{"formula": "Cd3Mg4S4Se3", "sg": "R3m", "xc": "DFT-PBEsol", "directionally averaged hole effective mass (harmonic mean) [m_e]": 0.436}
{"formula": "AuS5SbSn2", "sg": "P3m1", "xc": "DFT (r2SCAN)", "density of states within about 0.2 eV of the Fermi energy [states/eV per atom]": 0.479}
{"formula": "InSeTeTl", "sg": "Ima2", "xc": "HSE06@PBE", "calculated energy band gap [eV]": 0.73}
{"formula": "FeGaO3", "sg": "R32", "case": "+1.2% biaxial strain in the (11-20) plane", "xc": "CHGNet 0.3.0 (machine-learned potential)", "remark": "not the ground state", "E_strain [meV atom⁻¹]": 1.858, "average in-plane normal stress (+ tensile, − compressive) [GPa]": 2.437}